Crystal	System	Theory	Remark	Result
SiH4* on Si-terminated IrSi(011) (setting with b < a < c)	-	rev-vdW-DF2	some starts fell apart, so it may be short-lived	max. Si-H bond length (adsorbate) 1.50 Å
SiH2N(CH3)2 surface species on NiSi(010) with Ni and Si in the outermost layer (axis lengths b < a < c)	-	rev-vdW-DF2	-	max. Si-H bond length (adsorbate) 1.70 Å
SiH2CH2CHCH2 adsorbed on Ni-terminated δ-Ni2Si(100) (axes b < a < c)	-	rev-vdW-DF2	-	max. Si-H bond length (adsorbate) 1.66 Å
Si3H8* on the Si-terminated hexagonal MoSi2(10-11) surface	-	rev-vdW-DF2	-	max. Si-H bond length (adsorbate) 1.51 Å; d(Si–Si) in the adsorbate 2.35 Å
Si2H6* on Cl-precovered Mo(110), 8.9 Cl nm⁻²	surface cell area 1.12 nm²	rev-vdW-DF2	an adsorbed state may be short-lived	max. Si-H bond length (adsorbate) 1.50 Å; d(Si–Si) in the adsorbate 2.35 Å
SiH3N(CH3)2 adsorbed on Si-terminated MnP-type RhSi(011) (axes b < a < c)	-	rev-vdW-DF2	some starts fell apart, so it may be short-lived	max. Si-H bond length (adsorbate) 1.79 Å
SiH2OC(CH3)(CHC(CH3)(O)) on the (111) surface of platinum	-	rev-vdW-DF2	some starts fell apart, so it may be short-lived	max. Si-H bond length (adsorbate) 1.50 Å
Si2H6* on Si-precovered Ru(0001), 11.8 Si nm⁻²	surface cell area 1.02 nm²	rev-vdW-DF2	the layer has a lower arrangement that the search missed	max. Si-H bond length (adsorbate) 1.50 Å; d(Si–Si) in the adsorbate 2.35 Å
Si3H8 on Si-terminated TaSi2(10-12) with 6.5 I atoms per nm² preadsorbed	surface cell area 1.53 nm²	rev-vdW-DF2	the surface itself rearranges; an adsorbed state may be short-lived; it may split as it lands; the search may have missed a lower arrangement of the layer	max. Si-H bond length (adsorbate) 1.50 Å; d(Si–Si) in the adsorbate 2.35 Å
SiH3N(CH3)2 adspecies on the Si termination of C54 TiSi2(111)	-	rev-vdW-DF2	some starts fell apart, so it may be short-lived	max. Si-H bond length (adsorbate) 1.75 Å